Simulation summary

formula; system; theory; remark; distance from the attacked Sn to the leaving O [Å]; distance from the attacked Sn to the molecule's attacking H [Å]; distance from the molecule's attacking H to the transferred H [Å]; distance from the leaving O to the transferred H [Å]
amorphous-phase SnO2; reaction Sn-O + H2 → Sn-H + H-O of one molecule with one Sn-O bond, in the product state for one representative 2.03 Å Sn–O bond, attacked Sn initially coordinated by 6 O, leaving O by 3 Sn at 107° and 127° to that bond; r2SCAN+rVV10; "a learned potential made the glass; other bonds change too; reducing the cations instead may be far more favourable; the attacked bond doesn't fully break"; 2.33; 1.79; 2.45; 0.98